Simulation summary

| crystal | symmetry | case | theory | result |
|---|---|---|---|---|
| NbTi$_3$Si$_4$ | Pmmm | under biaxial strain of +0.5% in the (001) plane | GGA-PBEsol | maximum first-shell bond length around niobium 2.878 angstrom; out-of-plane strain ε$_⊥$ for the (001) orientation -0.516 % |
| ZnCdO$_2$ | Cm | under biaxial strain of -1% in the (010) plane | GGA-PBE | mean atomic volume 14.3 Å³ per atom |